DFT results

crystal  system  method  remark  result
hydroxylated α-cristobalite SiO₂(101) (single silanols, 4.9 OH/nm²)  C atom (in C6H18Cl2GeSbSi2; bonded to 3 H and Si; one of 6 alike) of the adsorbed product of the step O-GeCl3* + Sb(SiMe3)3 → O-GeCl2(Sb(SiMe3)2)* + SiMe3Cl (earlier: GeCl4 binds at O-H and loses Cl as HCl), coverage 0.61 × 10¹⁴ cm⁻²  r²SCAN+rVV10  the product may have lower forms  bond length C-H 1.09 Å; bond length C-Si 1.87 Å; height above the adsorbate-free surface's top heavy atom 3.5 Å
amorphous Al₂O₃ with 7.2 OH groups/nm²  C atom (bonded to 2 H, N and C) of intact adsorbed (3-aminopropyl)triethoxysilane, coverage 0.45 × 10¹⁴ cm⁻²  r²SCAN+rVV10  one small patch, and a learned potential made the glass; the surface is metastable, as it has a lower form  bond length C-H 1.09 Å; bond length C-N 1.48 Å; bond length C-C 1.52 Å; height above the adsorbate-free surface's top heavy atom 1.0 Å